Simulation summary

Q: What does AM05 give for Hf₉TaNb₂O₃ (P3̄m1) (remark: doubtful: it includes the strain energy of another functional's geometry)?
A: The alloy formation enthalpy from the Pm3̄m parent compounds Hf₃NbO and Hf₃TaO is -0.245 meV/atom.